DFT results

formula  space group  case  method  remark  result  experiment
monoclinic AlAg2  Cm, No. 8  (010) slab, slab thickness = 7.3 Å  DFT-HSE06  doubtful  electronic DOS in a window of about ±0.2 eV centered on the Fermi energy 0.240 states/eV per atom  -
tetragonal HfGeTe  P4/nmm, No. 129  (100) slab, slab thickness = 5.8 Å  rev-vdW-DF2  -  electronic DOS in a window of about ±0.2 eV centered on the Fermi energy 0.748 states/eV per atom  -
rhombohedral Ga4Pt2RhBa  R-3m, No. 166  (10-10) slab, slab thickness = 4.9 Å  DFT-HSE06  -  electronic DOS in a window of about ±0.2 eV centered on the Fermi energy 0.350 states/eV per atom  -
rhombohedral Ga2Y2Se  R-3m, No. 166  (11-20) slab, slab thickness = 8.2 Å  rSCAN  -  electronic DOS in a window of about ±0.2 eV centered on the Fermi energy 0.465 states/eV per atom  -
monoclinic Al2PdPt8  C2/m, No. 12  (100) slab, slab thickness = 13.3 Å  DFT-PBEsol  -  electronic DOS in a window of about ±0.2 eV centered on the Fermi energy 0.782 states/eV per atom  -
YGe  Pnma  (100) surface, 3.9 Å film  DFT (LDA)  -  electronic DOS in a window of about ±0.2 eV centered on the Fermi energy 1.131 states/eV per atom  -
orthorhombic PdSr2Ba  Cmcm, No. 63  (001) slab, slab thickness = 5.2 Å  DFT-r2SCAN  -  electronic DOS in a window of about ±0.2 eV centered on the Fermi energy 0.845 states/eV per atom  -
tetragonal ZnAg3Y4  P4/mmm, No. 123  (110) slab, slab thickness = 12.6 Å  HISS  -  electronic DOS in a window of about ±0.2 eV centered on the Fermi energy 0.648 states/eV per atom  -
AlB2-type CrB2  -  (11-20) slab, slab thickness = 5.9 Å  r²SCAN+rVV10  -  electronic DOS in a window of about ±0.2 eV centered on the Fermi energy 0.294 states/eV per atom; spin polarisation near the Fermi level -26.52 %; highest spin magnetic moment among all atomic sites 0.975 μB  -
tetragonal Pt4Co5  I4/mmm, No. 139  (110) slab, slab thickness = 11.1 Å  DFT-r2SCAN  -  electronic DOS in a window of about ±0.2 eV centered on the Fermi energy 0.823 states/eV per atom; spin polarisation near the Fermi level -63.73 %; highest spin magnetic moment among all atomic sites 2.210 μB  -
orthorhombic RhIr  Pmmn, No. 59  (110) slab, slab thickness = 4.4 Å  DFT-HSE06  doubtful  electronic DOS in a window of about ±0.2 eV centered on the Fermi energy 0.995 states/eV per atom  -
monoclinic Al4CuPt  C2/m, No. 12  (100) slab, slab thickness = 13.4 Å  DFT-r2SCAN  -  electronic DOS in a window of about ±0.2 eV centered on the Fermi energy 0.373 states/eV per atom  -
Fe3Al  P63/mmc  -  DFT-r2SCAN  -  electronic DOS in a window of about ±0.2 eV centered on the Fermi energy 0.535 states/eV per atom; spin polarisation near the Fermi level -30.96 %; highest spin magnetic moment among all atomic sites 2.615 μB  Fe3Al (phase not stated): ordered moment = 2.18 μB (for Fe, 0 K, site D)
tetragonal GaCu7Si2  I4/mmm, No. 139  -  BEEF-vdW  -  electronic DOS in a window of about ±0.2 eV centered on the Fermi energy 0.288 states/eV per atom  -
rhombohedral Sn2Ir3Ti2  R3m, No. 160  (11-20) slab, slab thickness = 4.4 Å  BEEF-vdW  -  electronic DOS in a window of about ±0.2 eV centered on the Fermi energy 0.870 states/eV per atom  -
AgAu4Pd4  -  slab cut parallel to the (100) plane, thickness t ≈ 8 Å (ordered-cell indices)  DFT (LDA)  -  electronic DOS in a window of about ±0.2 eV centered on the Fermi energy 0.965 states/eV per atom  -